Within r2SCAN+rVV10//rev-vdW-DF2, Al(CH2CHCH2)(CH3)* dissociation into Al(CH3)* and CH2CHCH2* on the Al/Ir-terminated IrAl(110) surface (remark: the same calculation in rev-vdW-DF2 missed its lab check) is found to have a barrier height from the adsorbed reactant to the transition state of 0.23 eV.
the elementary step SiCl3CH3* + * → CH3* + SiCl3* on W(110) was studied in optB88-vdW//rev-vdW-DF2 (remark: the same calculation in rev-vdW-DF2 missed its lab check; the path may rise further; only an estimate, as no saddle converged; further bonds break past the saddle), where its barrier height from the adsorbed reactant to the transition state equals 0.09 eV and its transition-state energy relative to the gas-phase reactant equals -0.60 eV.
Within rev-vdW-DF2, the dissociation of adsorbed AlH2F into adsorbed AlHF and H on Rh(111) (remark: this method missed its lab check; a bond is so stretched that an adsorbate may be little more than its pieces) is found to have a barrier height from the adsorbed reactant to the transition state of 0.03 eV.
the reaction SiH3F* → SiH2F* + H* on Si-terminated IrSi(011) (axes b < a < c) was studied in RPBE//rev-vdW-DF2 (remark: it probably has a faster way to split; DFT didn't follow the whole path; the saddle is mainly another motion than the bond's breaking; the reactant is unbound in this method, so this means little), where its barrier height from the adsorbed reactant to the transition state equals 0.02 eV.
Within rev-vdW-DF2, SiBr3CH3* → SiBr3* + CH3* on Si-terminated TaSi2(10-12) (remark: this method missed its lab check; only an estimate, as no saddle converged; further bonds break past the saddle) is found to have a barrier height from the adsorbed reactant to the transition state of 1.41 eV and a transition-state energy relative to the gas-phase reactant of 0.89 eV.
the reaction TaCp(NH)(CO)* → TaCpN(CO)* + H* on N-terminated ε-TaN(10-11) was studied in RPBE//rev-vdW-DF2, where its barrier height from the adsorbed reactant to the transition state equals 1.20 eV.
Within r2SCAN+rVV10//rev-vdW-DF2, H elimination from adsorbed cyclo[C(CH2CH3)(SiH2)CHCHCHCH] to adsorbed cyclo[C(CH2CH3)(SiH)CHCHCHCH] plus adsorbed H on the Si-terminated CoSi2(111) surface (remark: the same calculation in rev-vdW-DF2 missed its lab check) is found to have a barrier height from the adsorbed reactant to the transition state of 0.23 eV.
the surface reaction SiBrI2(a) → SiI2(a) + Br(a) on the Si termination of hexagonal MoSi2(10-11) was studied in optB88-vdW//rev-vdW-DF2 (remark: the same calculation in rev-vdW-DF2 missed its lab check; the surface itself rearranges), where its barrier height from the adsorbed reactant to the transition state equals 0.30 eV.
Within rev-vdW-DF2, the dissociation of adsorbed IrHCl2 into adsorbed IrCl2 and H on Ir(111) (remark: this method missed its lab check) is found to have a barrier height from the adsorbed reactant to the transition state of 0.37 eV.
CH3OH(ads) → CH3O(ads) + H(ads) on Al3Sc(111) with mixed Al/Sc termination was studied in r2SCAN+rVV10//rev-vdW-DF2 (remark: the same calculation in rev-vdW-DF2 missed its lab check), where its barrier height from the adsorbed reactant to the transition state equals 0.69 eV and its transition-state energy relative to the gas-phase reactant equals -0.29 eV.
the reaction SiCl3N(CH3)2* → N(CH3)2* + SiCl3* on Ni/Si-terminated NiSi(111) was studied in optB88-vdW//rev-vdW-DF2 (remark: the same calculation in rev-vdW-DF2 missed its lab check; only an estimate, as no saddle converged; further bonds break past the saddle), where its barrier height from the adsorbed reactant to the transition state equals 0.92 eV and its transition-state energy relative to the gas-phase reactant equals 0.11 eV.
the dissociation of adsorbed CH3CH into adsorbed CH3C and H on Mo(110) was studied in rev-vdW-DF2 (remark: this method missed its lab check), where its barrier height from the adsorbed reactant to the transition state equals 0.19 eV.